Calculated properties

With DFT (LDA), we obtain for Nb at a substitutional site in hexagonal close-packed Al (dopant: Nb, 5.56%) (remark: doubtful: the k-mesh, or the interpolation on it, may be too coarse) a density of states within about 0.4 eV of the Fermi level of 0.427 states/eV per atom. With HSEsol, we obtain for Ba replacing La (6-fold site) in La₃Al₄Si₆ (P3̄m1) (substituted fraction x = 1/12) a density of states within about 0.4 eV of the Fermi level of 0.271 states/eV per atom. Calculations on La₄Pt₃Ag (Pmm2) with optB88-vdW yield a density of states within about 0.4 eV of the Fermi level of 0.780 states/eV per atom. With HISS, we obtain for Hf₂ZrS₄Te₂ (P3m1) a density of states within about 0.4 eV of the Fermi level of 0.112 states/eV per atom. With DFT-HSE06, we obtain for NbPt₂S₃Te₃ (Cm) a density of states within about 0.4 eV of the Fermi level of 0.315 states/eV per atom. With DFT-PBEsol, we obtain for AuAg (P-6m2) a density of states within about 0.4 eV of the Fermi level of 0.284 states/eV per atom. Calculations on Lu at a substitutional site in Pt (I4/mmm) (substituted fraction x = 1/36) with DFT-PBEsol yield a density of states within about 0.4 eV of the Fermi level of 1.370 states/eV per atom. With DFT-r2SCAN, we obtain for a neutral In antisite on the Rh site in Y₃Rh₃In₂ (P6₃/mcm) (simulation box of 32 atoms) a density of states within about 0.4 eV of the Fermi level of 0.606 states/eV per atom. With DFT-r2SCAN, we obtain for a neutral vacancy on the Ba sublattice in Ba₂Pt₈As (Cm) (simulation box of 33 atoms) a density of states within about 0.4 eV of the Fermi level of 0.539 states/eV per atom. With BEEF-vdW, we obtain for Si replacing Ga (next to 2 Ga, 3 Hf and 4 Zr) in ordered Hf₀.₅Zr₀.₅Ga (Cc) (substituted fraction x = 1/16) a density of states within about 0.4 eV of the Fermi level of 0.570 states/eV per atom. With OFR2, we obtain for Ge replacing Si in FeCoSi (Pnma) (substituted fraction x = 1/8) a density of states within about 0.4 eV of the Fermi level of 0.908 states/eV per atom, a spin polarisation near the Fermi level of -40.41 %, a net spin moment of the cell of 19.57 μB and a largest spin moment on one atom of 2.214 μB. Calculations on a neutral Ti vacancy (site 3 of 4) in Ti8ZnSb2 (P-1) (33-atom cell) with MS-PBEl (remark: doubtful: the average over energy may be far from the value at the Fermi level itself, and can even change the other way) yield a density of states within about 0.4 eV of the Fermi level of 1.108 states/eV per atom. Calculations on La₅Ir₂ (C2/c) with optB88-vdW yield a density of states within about 0.4 eV of the Fermi level of 1.109 states/eV per atom. With DFT-r2SCAN, we obtain for a neutral Rh-on-Zr antisite in MgZrRhZn (F-43m) (32-atom cell) a density of states within about 0.4 eV of the Fermi level of 0.536 states/eV per atom. With DFT-r2SCAN, we obtain for a neutral vacancy on the Ge sublattice (site 10 of 12) in ordered Sn₀.₁₂₅Ge₀.₇₅Si₀.₁₂₅ (Cm) (simulation box of 48 atoms) a density of states within about 0.4 eV of the Fermi level of 0.122 states/eV per atom. Calculations on ordered NiSi₀.₈₇₅Ge₀.₁₂₅ (R3) with OFR2 yield a density of states within about 0.4 eV of the Fermi level of 0.363 states/eV per atom. With DFT-PBEsol, we obtain for a neutral vacancy on the Bi sublattice (next to 4 Bi, 4 Ca and 4 Sn) in CaSn₂Bi₂ (Cmcm) (simulation box of 30 atoms) a density of states within about 0.4 eV of the Fermi level of 0.509 states/eV per atom. Calculations on Hf₅In (P4/mmm) with DFT-r2SCAN yield a density of states within about 0.4 eV of the Fermi level of 0.987 states/eV per atom. With DFT-r2SCAN, we obtain for a neutral vacancy on the W sublattice (site 1 of 2) in TaW₄N₅ (P6̄m2) (simulation box of 40 atoms) a density of states within about 0.4 eV of the Fermi level of 0.322 states/eV per atom. Calculations on Mn replacing Ge in PdNiGe (P4/nmm) (substituted fraction x = 1/8) with DFT-r2SCAN yield a density of states within about 0.4 eV of the Fermi level of 0.255 states/eV per atom, a spin polarisation near the Fermi level of 4.63 %, a net spin moment of the cell of 5.041 μB and a largest spin moment on one atom of 4.110 μB. With DFT-HSE06, we obtain for a neutral Al interstitial in ScAl₂ (Cmmm) (simulation box of 72 atoms) a density of states within about 0.4 eV of the Fermi level of 0.320 states/eV per atom. With DFT-r2SCAN, we obtain for Ga replacing Co (next to 9 Co and 3 Pd) in MnFe₂Co₄Pd₂ (P3m1) (dopant: Ga, 25%) a density of states within about 0.4 eV of the Fermi level of 0.716 states/eV per atom, a spin polarisation near the Fermi level of -45.38 %, a net spin moment of the cell of 14.72 μB and a largest spin moment on one atom of 3.237 μB. With r2SCAN+SOC, we obtain for Nb replacing Zr (site 1 of 3) in Zr₅TiN₆ (C2/m) (substituted fraction x = 1/15) a density of states within about 0.4 eV of the Fermi level of 0.374 states/eV per atom. Calculations on Na substituting for Zr (15-fold site) in Zr3AlC (Cmcm) (1 in 18) with BEEF-vdW yield a density of states within about 0.4 eV of the Fermi level of 0.686 states/eV per atom.